Q: What does r²SCAN with semicore states give for an O atom (bonded to 3 In and 1 Ga at 1.82 to 2.44 Å) in a-InGaO (In:Ga = 3:1) (quenched structure 8, no defects) (remark: such values missed their lab check; a learned potential made the glass)?
A: The ¹⁷O quadrupole coupling constant (C_Q) is 2.96 MHz.

Task: estimate the r2SCAN result for an H atom (of a hydroxyl; nearest O at 0.967 and 2.15 Å; its O has Ga at 1.91 Å (which has 4 O), Ga at 2.12 Å (5 O)) at interstitial H (charge -1; as a hydroxyl; nearest metals Ga at 2.6 Å, Ga at 2.7 Å, In at 2.9 Å, Ga at 3.0 Å and Ga at 3.4 Å) in amorphous InGaZnO4 (remark: such values missed their lab check, which had only other elements; a learned potential made the glass; metals trap two of the electrons, and in HSE06 such forms are almost never as stable as charge +1; includes a lasting rearrangement of the glass).
Answer: ²H QCC (C_Q) 0.293 MHz and quadrupolar asymmetry 0.05

Q: What does r2SCAN give for an In atom (bonded to 5 O; to 6 O without the defect; 2.36 Å from the defect) at an O vacancy (charge 0; the missing O was bonded to 3 In; nearest metals In at 1.6 Å, In at 2.0 Å, In at 2.4 Å, Zn at 3.1 Å and In at 3.5 Å) in a-InZnO (In:Zn = 2:1) (remark: not checked against measurements; a learned potential made the glass; with the core hole its sign may differ)?
A: The initial-state In 1s binding energy relative to the average for indium in the defect-free film is 0.15 eV and the initial-state indium 1s core-electron binding energy minus that of the same atom without the defect is 0.37 eV.

Task: estimate the r²SCAN+rVV10//rev-vdW-DF2 result for the dissociation of adsorbed NH3 into adsorbed NH2 and H on CH2CHCH2-precovered Rh(211) (2.8 CH2CHCH2 per nm²) (surface cell area 1.07 nm²) (remark: the same calculation in rev-vdW-DF2 missed its lab check on clean surfaces' barriers; the slab's lower magnetic state isn't used).
Answer: energy barrier for the surface reaction from the adsorbed initial state 1.31 eV, activation barrier for the back reaction starting from separately adsorbed products 1.46 eV, apparent activation energy relative to the gas-phase reactant 0.28 eV and ΔETS relative to the clean surface (gas-phase reference for both) 0.75 eV